1. a free-standing (101) film of 6 cation layers cut from tetragonal (P42/nmc) ZrO2, indexed on a 3.6 × 3.6 × 5.2 Å cell, bare, doped with 1 Ce for Zr per 45 Å² cell, dopants in the middle layers: r²SCAN+rVV10 (remark: not checked against measurements) avg. effective CN of Ce 7.7, mean cerium bond length ⟨d⟩ 2.303 Å, mean net atomic charge of Ce from Bader analysis 2.40 e, bond-vector change averaged over bonds far from the dopants 0.05 Å
2. α-cristobalite SiO2(101) with 4.9 single silanols per nm², reaction O-Ni(C5H5)* + NH3 → O-Ni(NH2)* + CpH (co-reactant's ligand exchange; following O-H* + NiCp2 → O-Ni(C5H5)* + CpH; the grafted Ni is bonded to one O of the surface), 1.63 nm² cell: r²SCAN+rVV10 (remark: this method missed its lab check on barriers) activation barrier relative to the adsorbed state 2.07 eV, transition state energy with respect to the isolated reactants 1.02 eV, energy barrier of the reverse surface reaction, from adsorbed products 0.60 eV, overall reaction barrier, maximum energy rise from any state to a subsequent state, including product desorption 2.44 eV
3. m-zirconia, Ge_Zr–Mg_Zr center, in its lowest form at each charge: DD-r²SCAN (remark: not checked against measurements) relaxation volume at charge -2, Fermi level at the top of the valence band 0.3 Å³, relaxation volume (charge state -2, electron reservoir at the CBM) -0.4 Å³, strain derivative of the defect formation energy, dE_f/dε, for biaxial tension in the (001) plane, q = -2, E_F at the VBM 141 meV/%, linear coefficient of E_f(ε) for uniaxial stress in the [100] direction, ε > 0 in tension, charge state -2, ε_F at the VBM -83 meV/%
4. Br-substituted anatase TiO2(001), with 3.1 O/nm² of the initially bare surface replaced by 2 Br per O, 1.28 nm² cell: HSE06//r²SCAN+rVV10 (remark: a rebuilt layer, which a real surface needn't reach; the starting surface has a lower form) surface-modification-induced change in vacuum level relative to the electrostatic potential at the slab center 1.25 eV
5. zinc-blende gallium arsenide in F-43m, no. 216, Ga_As–S_As center, charge +1, spin 1, about Cs symmetry, nucleus: Ga with 4 Ga at 2.39 to 2.52 Å, part of the defect and with the most spin: DFT-HSE06 (remark: the ground state is unsure) Voronoi spin population of the atom 0.491 electrons, s-projected spin magnetization within the atom's PAW sphere -0.002 electrons, PAW-sphere p spin population of the atom 0.414 electrons, integrated d spin density inside the atomic PAW sphere 0.021 electrons
6. N_O point defect close to the interface of amorphous Al2O3 on amorphous InGaZnO4, 6.6 Å into the amorphous InGaZnO4 from interface 2, at a site bonded to 2 Ga + 1 In + 1 Zn: TASK (remark: one site in one model; includes a wider rearrangement of the stack; not converged with the cell's size; an unsure charge correction; its depth differs with its charge; the same calculation in HSE06 missed its lab check) Hubbard U of the defect level, U_eff, with q = +3 as the middle charge state -0.01 eV, Hubbard U of the defect level, U_eff, with q = +2 as the middle charge state -0.04 eV, Hubbard U of the defect level, U_eff, with q = +1 as the middle charge state -1.00 eV
7. bixbyite In2O3 in Ia-3, Co on In's site, on the In site with 6 O neighbours at a mean 2.18 Å, net spin 3 μB at charge +1 and 4 μB at charge 0, in a metastable form at charge +1: HISS (remark: the host also self-traps holes; such barriers missed their lab check, and real ones can be far lower) classical activation energy for hole capture at charge 0, from the CC diagram 0.01 eV, activation barrier for capture of a hole at charge 0, Marcus model 0.04 eV
8. polar orthorhombic (Pca21) ZrO2 with Sc on 6.25% of the cation sites and Mo on 3.12% of the cation sites, stress-free, one quasi-random Zr29Sc2MoO64 cell, uniform polarization reversal through the tetragonal structure: DFT-PBEsol (remark: the same calculation in r2SCAN+rVV10 missed its lab check; real films switch at far lower fields) intrinsic coercive field from max. dE/dP along the path, forward switching 8.8 MV/cm, E_c,int from the path's maximum slope, backward direction 9.0 MV/cm
9. lattice diffusion of Ca in fcc Rh: DFT-PBEsol (remark: the same calculation in r2SCAN missed its lab check) energy of substitutional Ca above the most favourable Ca configuration there 0.00 eV, ΔE(Ca_Rh–V_Rh) vs. the lowest-energy Ca configuration there 1.56 eV
10. ZnTe:Sb (F-43m, N_Sb = 5.6×10²⁰ cm⁻³, 3.12% of Te sites), periodic array of neutral dopants, at the undoped r2SCAN+rVV10 lattice, no spin-orbit coupling: TASK on r²SCAN geometries (remark: not checked against measurements) free-hole count per dopant 1
11. a-Si3N4 surface (4.3 NH2 nm⁻², 4.3 NH nm⁻²), band of the bend of NH bonded to Hf and two Si (the lower in wavenumber of 2 such; one mode per cell) at the reacting site after the step N-H* + Hf(NMe2)4 → N-Hf(NMe2)3* + HNMe2, 1.2 nm² cell: rev-vdW-DF2 (remark: not checked against measurements; one small patch, and a learned potential made the glass; the product may have lower forms) absolute IR intensity A per cell (E-field perpendicular to the surface) 71 km/mol
12. ruthenium monosilicide in Pm-3m, no. 221, Cr diffusion by exchange with a vacancy, on Si's site, paired with a vacancy of Si: DFT-r2SCAN (remark: this method missed its lab check) activation energy of diffusion at a fixed vacancy concentration 4.01 eV
13. Si0.5Ge0.5(100), with OH on each dimer's Si and H on its Ge, on alternate sides of the row, surface Si atom (bonded to 3 Ge, and to F of the adsorbate; 2.7 Å below the adsorbate-free surface's top heavy atom) beside reacted ClF3 (split into Cl (on Si) and 3 × F (on Si)), coverage 0.82 per nm²: r²SCAN on r²SCAN+rVV10 geometries (remark: one random arrangement of the alloy; other products may be lower) net Bader charge of the silicon atom in the ground state 1.17 e, net Bader charge of the core-ionized silicon atom, core-hole charge included 0.43 e
14. iridium monosilicide in Pnma, no. 62, Ag diffusion by exchange with a vacancy, on Si's site, paired with a vacancy of Si, axes b < a < c: optB86b-vdW on r²SCAN geometries (remark: the same calculation in r2SCAN missed its lab check) activation energy of diffusion at a fixed vacancy concentration 0.59 eV
15. oxygen interstitial defect in amorphous In-Ga-Zn oxide of metal composition In:Ga:Zn = 5:1:6, at a site where it rests at charge 0 as a peroxide ion, with O bonded to Ga at 1.88 Å, In at 2.37 Å, and O bonded to Zn at 2.01 Å, Zn at 2.12 Å, In at 2.36 Å: HISS (remark: a learned potential made the glass; not checked against measurements, and a related check on crystals missed; a single hole may be bound too weakly; one site in one model; includes a lasting rearrangement of the glass) effective correlation energy U_eff 0.07 eV
16. a free-standing (0001) film of 7 cation layers cut from wurtzite (P63mc) AlN, 2×2 cell, with 3 × (OH⁻ added on the positive face and H⁺ added on the negative face), doped with 1 La for Al per 33 Å² cell, dopants in the middle layers: r²SCAN+rVV10 (remark: not checked against measurements; sensitive to the arrangement of H; the k-mesh can miss a band edge) ionisation energy of the positively polarised face 4.97 eV, ionization energy of the negative polar surface 3.33 eV, electron affinity of the positive polar surface 2.44 eV, E_ea (negatively polarised face) 0.80 eV, calculated bandgap energy (counting any surface states) 2.53 eV
17. unsupported (010) nanosheet comprising 6 cationic layers of orthorhombic Pca21-Hf0.5Zr0.5O2, polar axis c, Hf and Zr in alternate planes, with 2 × (O added as a peroxide) on each face per 27 Å² cell: HSE06 on r²SCAN+rVV10 geometries (remark: not checked against measurements; the bare film is only metastable) energy to add oxygen from O2 to the adsorbate-free film as peroxide, per added atom (negative if downhill) 0.298 eV, ionization energy shift with respect to the bare film (referenced to the bulk band edge, average of both faces) 1.16 eV
18. wurtzite gallium nitride, F_N–Li_Ga center, charge 0, Cs symmetry, local vibrational mode: the 2nd highest of 6, mostly of atoms other than the defect's Li and F: PBEsol at r²SCAN's lattice (remark: may lie within the host's longitudinal optical band) harmonic mode frequency ω (72-site supercell, Brillouin zone sampled at one point) 736 cm⁻¹
19. first intermediate in the aqueous cleavage of the Si-Si bond of SiH(OSiH3)(SiH3)-SiH3 (a cluster model of silicon's native oxide) by OH⁻ with N(CH3)4⁺, 3 further explicit waters, etchant at 1 mol/L, its parts already together, associative path; at this point: adduct: B3LYP-D4/C-PCM Si–Si distance to the leaving group 2.357 Å
20. Ge in Fd-3m, ordered alloy with P on 1 of 16 Ge sites, neutral Ge15P cell of symmetry F-43m, in shear on (111) along [11-2], other stresses relaxed: DFT-r2SCAN d(Ge–Ge) (most elongated Ge–Ge bond, shear strain γ = 17.5%) 2.506 Å, d(Ge–Ge) (most elongated Ge–Ge bond, shear strain γ = 21%) 2.515 Å, d(Ge–Ge) (most elongated Ge–Ge bond, shear strain γ = 24.5%) 2.524 Å, d(Ge–Ge) (most elongated Ge–Ge bond, shear strain γ = 28%) 2.533 Å, d(Ge–Ge) (most elongated Ge–Ge bond, shear strain γ = 31.5%) 2.540 Å, d(Ge–Ge) (most elongated Ge–Ge bond, shear strain γ = 35%) 2.551 Å
21. nitrogen vacancy with an added hydrogen atom near the interface of Al2O3 deposited on Al0.25Ga0.75N(0001), 1.5 Å into the Al0.25Ga0.75N from interface 1, the Ga face, (0001), of Al0.25Ga0.75N against Al2O3: DFT-HSE06 (remark: one site in one model; the defect moves or rebonds away from this site; includes a wider rearrangement of the stack; an unsure charge correction; the passivant doesn't stay bonded at the defect; its depth differs with its charge; not checked against measurements) E_bind of H (isolated-atom reference, positive = stable against loss of the atom), same charge +3 with and without the atom 0.39 eV, E_bind of H (isolated-atom reference, positive = stable against loss of the atom), same charge +2 with and without the atom 2.07 eV, binding energy relative to an isolated H atom (positive if bound) with the Fermi level at the valence band maximum of Al0.25Ga0.75N 3.23 eV, E_bind(H) (isolated-atom reference, exothermic positive, E_F at midgap of Al0.25Ga0.75N) 1.37 eV
22. bare monoclinic HfO2(-111), O atom (bonded to O and 2 Hf of the surface) of adsorbed atomic O, coverage 0.76 per nm²: HSE06 ΔSCF on r²SCAN+rVV10 geometries (remark: its lab check passed, but had no case like this; less sure, as electrons probably drifted into a level that the hole pulls down) O 1s core-level binding energy (CLBE, from the surface's pre-adsorption vacuum level, aligned to one measured peak) 537.96 eV, O 1s binding energy shift relative to the substrate peak 2.48 eV
23. Si(OH)3–Ge(SiH3)3 in an aqueous environment, before any attack on the bond shown by the dash: B3LYP-D4/C-PCM silicon–germanium separation along the bond to the leaving group 2.378 Å
24. monoclinic gallium oxide, Ge_Ga–Zn_Ga center, charge +1, spin 1/2, on the Ga site with 4 O at a mean 1.84 Å and the Ga site with 4 O at a mean 1.84 Å, about C1 symmetry, nucleus: Zn with 4 O at 1.87 to 2.01 Å, part of the defect, 2.01 Å from the atom with the most spin: DFT-HSE06 (remark: the isotropic part lacks core polarization) ⁶⁷Zn HFC tensor eigenvalue of least magnitude -10.8 MHz, principal component of A(⁶⁷Zn) with the second-largest absolute value -11.4 MHz, largest-magnitude principal value of the ⁶⁷Zn hyperfine tensor -15.0 MHz
25. pristine (110) face of RuAl, ordered monolayer of the phosphonic acid C2H7O3P (R-PO(OH)2 → RPO3H* + ½ H2, R = ethyl), 3.19 molecules per nm², 2 per cell: rev-vdW-DF2 (remark: not checked against measurements; r2SCAN+rVV10's magnetism here may be an artefact) reaction energy per molecule relative to the uncoated surface and gas-phase molecules (negative = favorable) -2.09 eV, reaction energy per unit area relative to the uncoated surface and gas-phase molecules (negative = favorable) -6.7 eV/nm², bare-substrate work function 4.94 eV
26. amorphous In-Ga-Zn oxide (In:Ga:Zn = 3:2:1), O atom (bonded to 1 In, 1 Ga and 2 Zn; 2.22 Å from the defect) at an O vacancy (charge +2; the missing O was bonded to 1 In and 2 Ga; nearest metals Ga at 1.9 Å, Ga at 2.1 Å, In at 2.1 Å, In at 3.3 Å and Ga at 3.5 Å): DFT-r2SCAN (remark: not checked against measurements; a learned potential made the glass; includes a lasting rearrangement of the glass; without the cell's charged background, about 0.2 eV higher per unit of positive charge; with the core hole its sign may differ) ΔE_B(O 1s, initial state) with respect to the pristine-film O average 0.04 eV, O 1s BE shift (initial state only, same atom, defective minus pristine) 0.72 eV
27. Ga_Hf point defect close to the interface of amorphous HfO2 on amorphous InGa3Zn2O8, 6.1 Å into the amorphous HfO2 from interface 1, at a site bonded to 7 O: DFT-HSE06 (remark: one site in one model; includes a wider rearrangement of the stack; involves a charge at which the stack's own anions bond to each other; this method missed its lab check) trap energy E_T − E_V for the +2/+1 transition, with respect to the a-InGa3Zn2O8 valence band 1.45 eV, conduction band minimum of amorphous InGa3Zn2O8 minus the (+2/+1) charge transition level 1.41 eV, trap energy E_T − E_V for the +2/+1 transition, with respect to the a-HfO2 valence band 0.93 eV, conduction band minimum of amorphous HfO2 minus the (+2/+1) charge transition level 4.62 eV, trap energy E_T − E_V for the +1/-1 transition, with respect to the a-InGa3Zn2O8 valence band 1.80 eV, conduction band minimum of amorphous InGa3Zn2O8 minus the (+1/-1) charge transition level 1.06 eV
28. subsurface interstitial F under the Ni/Si-terminated NiSi(010) surface, axes b < a < c, the most weakly bound atom of an adsorbed layer of 5.2 F atoms/nm² (3 per cell), with the others left on the surface, most stable site 2.15 to 4.3 Å deep: rev-vdW-DF2 height h of F above the top atoms of the bare surface -2.13 Å, F–Si nearest-neighbour distance 1.69 Å, F–Ni nearest-neighbour distance 2.06 Å, nearest-neighbor F–F distance between this atom and the rest of the layer 4.37 Å, QTAIM charge of F -0.90 e
29. a single Ru adatom at a close-packed step of Ag(100): transition-state theory on r²SCAN+rVV10 (remark: this method missed its lab check on barriers; the adatom is metastable, as it's lower once it enters or rearranges the surface; the prefactor is assumed, and may be tenfold off) step-down rate per path via exchange with a step-edge atom at 25 °C 1.6e+07 s⁻¹, step-down rate per path via exchange with a step-edge atom at 100 °C 1.9e+08 s⁻¹, step-down rate per path via exchange with a step-edge atom at 250 °C 3.2e+09 s⁻¹, step-down rate per path via exchange with a step-edge atom at 400 °C 1.6e+10 s⁻¹
30. amorphous In-Ga-Zn oxide (In:Ga:Zn = 2:3:1), H atom (neighbours Ga at 1.76 Å (which has 4 O), Zn at 1.84 Å (2 O), Ga at 1.92 Å (4 O); nearest O at 2.36 and 2.42 Å) at an O vacancy holding one H (charge -1; as H on metal; the missing O was bonded to 1 In, 2 Ga and 1 Zn; nearest metals Zn at 1.6 Å, Ga at 2.0 Å, Ga at 2.1 Å, In at 2.5 Å and Ga at 2.9 Å): HSE06 on r²SCAN geometries (remark: such values missed their lab check, which had only other elements; a learned potential made the glass; it may ionize in a larger cell; metals trap two of the electrons, and in HSE06 such forms are almost never as stable as charge +1) ²H quadrupole coupling constant C_Q -0.042 MHz, asymmetry parameter η of the electric field gradient tensor 0.29
31. reaction SiBrN(CH3)2* → N(CH3)2* + SiBr* on Mo/Si-terminated tetragonal MoSi2(110): RPBE//rev-vdW-DF2 E_TS − E_IS, with the adsorbed reactant as initial state 0.90 eV
32. Os in P63/mmc, Na migration by the vacancy mechanism, on Os's site, paired with a vacancy of Os: optB86b-vdW on r²SCAN geometries (remark: not checked against measurements) migration barrier within the (001) plane 2.93 eV, upper bound on the barrier to 3D long-range migration, E_m 3.04 eV, highest saddle-point energy for solute jumps, relative to the most stable solute–vacancy pair 0.70 eV, solute–vacancy binding enthalpy at 0 K (positive when the pair is bound) 0.44 eV